1. K2NaGaSb2 (space group No. 72): r2SCAN+rVV10 crystal density 3.59 g/cm3, energy above the lowest-energy combination of other phases -28 meV per atom, energy of cohesion 2.50 eV/atom
2. CaNbN2 (space group R-3m): r2SCAN meta-GGA crystal density 5.53 g/cm3, energy above the lowest-energy combination of other phases 19 meV per atom, energy of cohesion 5.90 eV/atom, density of states at the Fermi level 0.41 per eV per atom
3. Li3Pd4Be16Si (space group P-43m): r2SCAN meta-GGA crystal density 4.52 g/cm3, energy above the lowest-energy combination of other phases 36 meV per atom, energy of cohesion 3.92 eV/atom, density of states at the Fermi level 0.15 per eV per atom
4. Na2Cu2SeS (space group No. 59): r2SCAN+rVV10 crystal density 4.27 g/cm3, energy above the lowest-energy combination of other phases 31 meV per atom, energy of cohesion 3.47 eV/atom
5. Lu2O2(O2) (space group No. 164): r2SCAN meta-GGA crystal density 8.93 g/cm3, energy above the lowest-energy combination of other phases 157 meV per atom, energy of cohesion 6.40 eV/atom
6. Rb3MgTiBr9 (space group P-31m): r2SCAN meta-GGA crystal density 3.82 g/cm3, energy above the lowest-energy combination of other phases 16 meV per atom, energy of cohesion 3.21 eV/atom
7. LiZn3 (space group No. 164): r2SCAN meta-GGA crystal density 5.72 g/cm3, energy of cohesion 1.64 eV/atom, density of states at the Fermi level 0.19 per eV per atom
8. CoNiSi4 (space group No. 141): r2SCAN meta-GGA crystal density 5.04 g/cm3, energy of cohesion 5.09 eV/atom, density of states at the Fermi level 0.169 per eV per atom
9. RbAlSn2Ge3 (space group P42/mmc): r2SCAN meta-GGA crystal density 4.56 g/cm3, energy of cohesion 3.28 eV/atom, density of states at the Fermi level 0.126 per eV per atom
10. magnesium silicon nitride (space group No. 92): r2SCAN meta-GGA crystal density 3.08 g/cm3, energy above the lowest-energy combination of other phases 26 meV per atom, energy of cohesion 5.33 eV/atom; vs observed: MgSiN2 (Pna21): density = 3140 kg/m³ (ceramic, 300 K)
11. ZnAlPSe (space group No. 160): r2SCAN+rVV10 crystal density 3.93 g/cm3, energy of cohesion 3.68 eV/atom
12. Zr2BN (space group No. 63): r2SCAN meta-GGA crystal density 6.68 g/cm3, energy above the lowest-energy combination of other phases 45 meV per atom, energy of cohesion 6.96 eV/atom, density of states at the Fermi level 0.30 per eV per atom
13. PtGa2V2Te7 (space group No. 194): r2SCAN+D4 crystal density 6.67 g/cm3, energy above the lowest-energy combination of other phases 33 meV per atom
14. CoPtP4 (space group No. 14): r2SCAN meta-GGA crystal density 7.26 g/cm3, energy above the lowest-energy combination of other phases 115 meV per atom, energy of cohesion 4.53 eV/atom, density of states at the Fermi level 0.40 per eV per atom
15. Lu2PdSi3 (space group No. 20): r2SCAN meta-GGA crystal density 8.09 g/cm3, energy above the lowest-energy combination of other phases 11 meV per atom, energy of cohesion 5.31 eV/atom, density of states at the Fermi level 0.30 per eV per atom
16. HgIn (space group No. 166): r2SCAN+rVV10 crystal density 10.54 g/cm3, energy above the lowest-energy combination of other phases -9 meV per atom, energy of cohesion 1.72 eV/atom, density of states at the Fermi level 0.41 per eV per atom
17. VFe2Al3 (space group No. 164): r2SCAN meta-GGA crystal density 5.13 g/cm3, energy above the lowest-energy combination of other phases 87 meV per atom, energy of cohesion 4.33 eV/atom, density of states at the Fermi level 0.38 per eV per atom
18. Li3Sn3S8 (space group R-3m): r2SCAN+rVV10 crystal density 3.61 g/cm3, energy above the lowest-energy combination of other phases 80 meV per atom, energy of cohesion 3.62 eV/atom, density of states at the Fermi level 0.26 per eV per atom
19. Ca3Hg3Sb4 (space group No. 11): r2SCAN meta-GGA crystal density 6.80 g/cm3, energy above the lowest-energy combination of other phases 46 meV per atom, energy of cohesion 2.40 eV/atom, density of states at the Fermi level 0.04 per eV per atom
20. RaNbO3 (space group No. 221): r2SCAN meta-GGA crystal density 8.56 g/cm3, energy above the lowest-energy combination of other phases -14 meV per atom, energy of cohesion 6.30 eV/atom, density of states at the Fermi level 0.26 per eV per atom
21. LaScPd2Bi2 (space group No. 160): DFT (PBEsol) crystal density 9.24 g/cm3
22. ordered Hf0.75Ti0.25N (space group No. 139): DFT (PBEsol) crystal density 12.11 g/cm3, energy above the lowest-energy combination of other phases 33 meV per atom, density of states at the Fermi level 0.36 per eV per atom
23. tantalum diboride (space group No. 141): r2SCAN meta-GGA crystal density 12.32 g/cm3, energy above the lowest-energy combination of other phases 75 meV per atom, energy of cohesion 7.45 eV/atom, density of states at the Fermi level 0.30 per eV per atom; vs observed: TaB2 (P6/mmm): cohesive energy = 502.9 kcal/mol (derived from formation enthalpy at 298 K); TaB2 (hexagonal, P6/mmm): density = 12.54 g/cm³ (theoretical density)
24. Al7BN8 (space group No. 8): HSE06 hybrid DFT crystal density 3.31 g/cm3, energy above the lowest-energy combination of other phases 136 meV per atom